We ran r²SCAN+rVV10 on AgBi₁₁In₂₀Se₄₈ (space group P1, #1) and found that its atomic volume is 28.5 Å³/atom.
We ran DFT (r2SCAN) on Va_{In} (q = 0) in Ag₂In₃Rb (space group Cmcm, #63) (μ_In at the In-rich limit) and found that its formation energy is 1.09 eV.
We ran r²SCAN with the RPA's correction on Fe3Co4Si (space group I4/mmm) and found that its RPA-corrected average energy of a set of vacancies is 1.26 eV.
When Tb2PdAg (space group Fm-3m) is calculated with DFT (r2SCAN), the rigidity modulus is 26 GPa and the E is 72 GPa.
We ran r²SCAN+rVV10 on the (103) surface of CaP₂Pd₂ (space group I4/mmm, #139) and found that its WF is 3.98 eV.
When the (10-10) surface of SSc (space group P6₃/mmc, #194) is calculated with DFT (r2SCAN), the WF is 3.60 eV.
We ran the study of a defect in HSE06 (with r²SCAN's lattice and size correction) on Ta_{Ti} in BaO₁₃Ti₆ (space group P-1, #2) and found that its HSE06 donor charge transition level below the conduction band minimum is 0.59 eV and its depth of the deepest CTL from the closest band edge (HSE06 hybrid functional) is 0.59 eV.
When PtTaTe₅ (space group Cmcm, #63) is calculated with r²SCAN+rVV10, the atomic volume is 28.2 Å³/atom.